DFT results

[r²SCAN with HSE06 band edges + a polaron self-interaction correction] ordered Mg0.25Zn0.75Se (P-43m), hafnium on the magnesium site (HfMg), ordered alloy: E_ZPL (hole capture, initial charge +1) = 1.79 eV, relaxation energy for hole capture in charge state +1 = 0.31 eV, ⟨ħω⟩ (h⁺ capture, initial q = +1) = 24 meV, lower bound on the HR factor for hole capture at charge +1 = 13.1, ΔEb (classical, nonradiative hole capture, q = +1) = 1.75 eV, PL band width W(300 K) for hole capture by the +1 state = 0.31 eV
[r²SCAN with HSE06 band edges] bixbyite Dy2O3, chromium on the dysprosium site (CrDy), 8a site, CN = 6 (O), d_avg = 2.28 Å (remark: this method missed its lab check on levels): 0–0 transition energy for electron capture starting from charge state +1 = 3.65 eV, reorganization energy for electron capture by the q = +1 defect = 0.96 eV, average vibrational quantum for electron capture by a centre of charge +1 = 66 meV, lower limit on the Huang–Rhys factor for electron capture by a center of charge +1 = 14.5, classical energy barrier to non-radiative electron capture by the defect in charge state +1 = 1.88 eV, luminescence band width at 300 K for capture of an electron by the defect with charge +1 = 0.64 eV
[r²SCAN with HSE06 band edges] ordered AlSb0.125As0.875 (F-43m), oxygen on the arsenic site (OAs), ordered alloy, 24g site, CN = 4 (Al), mean bond 2.47 Å (remark: this method missed its lab check on levels): E_ZPL (hole capture, initial charge -1) = 0.92 eV
[HSE06] Cu2O (Pn-3m), C on Cu's site (remark: a charge may not be stable): 0–0 transition energy for electron capture starting from charge state +2 = 1.85 eV, reorganization energy for electron capture by the q = +2 defect = 0.04 eV, PL peak position for radiative electron capture by the +2 charge state = 1.81 eV, luminescence band width at 300 K for capture of an electron by the defect with charge +2 = 0.10 eV